orthorhombic arsenic anhydride / an optimally tuned hybrid (PBE-based, with a spin-orbit correction) / calculated optimally tuned hybrid-functional separation between the lowest direct gap and the fundamental gap 0.00 eV
calcium molybdenum oxide (Ca<sub>2</sub>Mo<sub>3</sub>O<sub>8</sub>) (R3m, rhombohedral) / an optimally tuned hybrid (PBE-based, with a spin-orbit correction) / calculated optimally tuned hybrid-functional separation between the lowest direct gap and the fundamental gap 0.05 eV